aluminum (#141) by r²SCAN => calculated band gap 0.00 eV [experiment: Al (Fm-3m): band gap 0 eV (a metal, no gap)]
HgZnTe2 (#156) by PBEsol => volume 32.0 Å³ per atom
CsRbBr8 (#7) by LDA (remark: doubtful) => mean electron effective mass 2.29 electron masses
Cu2NF (#115), -1.5% (001) biaxial strain by PBE => density of states within about 0.2 eV of the Fermi level 0.332 states/eV per atom, mean Fermi velocity 3.396 10⁵ m/s, energy relative to the unstrained cell 2.651 meV/atom, mean in-plane stress, positive in tension -2.099 GPa